Calculated properties

crystal	space group	system	theory	remark	result	measured
C3 Ge2 Si5	I4̄m2	-	GGA-PBEsol	-	DOS within ~0.2 eV of E_F 0.235 states/eV per atom	-
Ag	Fm-3m	-	PBE+SOC	-	DOS within ~0.2 eV of E_F 0.268 states/eV per atom; mean Fermi velocity ⟨v_F⟩ 14.22 10⁵ m/s	-
Al1 Ga1 Mo6	Pm3̄	-	GGA-PBE	-	DOS within ~0.2 eV of E_F 0.444 states/eV per atom	-
L12 VRh₃	-	+2.4% axial strain along [001] at fixed cross-section	DFT-LDA	-	DOS within ~0.2 eV of E_F 0.617 states/eV per atom; mean Fermi velocity ⟨v_F⟩ 4.765 10⁵ m/s; E_strained − E_unstrained 10.73 meV per atom; uniaxial stress (tension positive) 10.98 GPa	-
Mo2 Sc1 V1	P2/m	(010) plane strained biaxially by +3%	GGA-PBEsol	-	DOS within ~0.2 eV of E_F 0.999 states/eV per atom; mean Fermi velocity ⟨v_F⟩ 3.746 10⁵ m/s; E_strained − E_unstrained 16.36 meV per atom; avg. in-plane stress (+ = tension) 4.973 GPa	-
Al1 Ca1 Cd1 Si2	P3m1	-	PW91	-	DOS within ~0.2 eV of E_F 0.388 states/eV per atom	-
Fe1 Ni1 Pt1	P3m1	(0001) plane strained biaxially by +3%	optB86b-vdW	-	DOS within ~0.2 eV of E_F 1.005 states/eV per atom; mean Fermi velocity ⟨v_F⟩ 3.447 10⁵ m/s; spin polarization P close to the Fermi level -62.20 %; maximum site-projected spin moment 2.846 Bohr magnetons; E_strained − E_unstrained 27.16 meV per atom; avg. in-plane stress (+ = tension) 10.35 GPa	-
Se4 Ti1 W1	P6̄m2	-	PBE+D3(BJ)	-	DOS within ~0.2 eV of E_F 0.236 states/eV per atom	-
cobalt aluminide	Pm3̄m	fixed RuAl cell	GGA-PBEsol	-	DOS within ~0.2 eV of E_F 0.562 states/eV per atom; mean Fermi velocity ⟨v_F⟩ 2.461 10⁵ m/s; polycrystalline shear modulus in the Voigt-Reuss-Hill approximation 69.28 GPa; VRH Young's modulus 166.0 GPa; elastic constant C11 154.2 GPa; elastic constant C12 60.41 GPa	unstrained CoAl (Pm-3m): Young's modulus = 300 GPa
cubic CaRuO3	Pm-3m	-	rSCAN	doubtful: the run may have ended in a false, metastable or unconverged electronic or spin state	DOS within ~0.2 eV of E_F 0.982 states/eV per atom; maximum site-projected spin moment 0.000 Bohr magnetons	-
Ni5 Pt1	P3̄m1	-	GGA-PBEsol	-	DOS within ~0.2 eV of E_F 1.639 states/eV per atom; spin polarization P close to the Fermi level -77.17 %; maximum site-projected spin moment 0.673 Bohr magnetons	-
gamma′-Fe₃NiN	-	fixed Fe₃PdN cell	GGA-PBEsol	-	DOS within ~0.2 eV of E_F 1.006 states/eV per atom; spin polarization P close to the Fermi level -64.17 %; polycrystalline shear modulus in the Voigt-Reuss-Hill approximation 77.79 GPa; VRH Young's modulus 200.9 GPa; elastic constant C11 302.8 GPa; elastic constant C12 89.31 GPa	-
Au4 Pt1	Im3̄m	fixed PtHg₄ cell	GGA-PBEsol	doubtful	DOS within ~0.2 eV of E_F 0.518 states/eV per atom	-
C5 Hf2 V2 W1	R3̄m	-	rev-vdW-DF2	-	DOS within ~0.2 eV of E_F 0.326 states/eV per atom	-
Hf3V2N5	R-3m	+1% uniaxial strain along [0001]	GGA-PBE	doubtful	DOS within ~0.2 eV of E_F 0.545 states/eV per atom; spin polarization P close to the Fermi level 24.24 %; maximum site-projected spin moment 0.618 Bohr magnetons	-
FeMn3Zn4	P4/mmm	-	r²SCAN	-	DOS within ~0.2 eV of E_F 0.570 states/eV per atom; spin polarization P close to the Fermi level -54.82 %; maximum site-projected spin moment 3.400 Bohr magnetons	-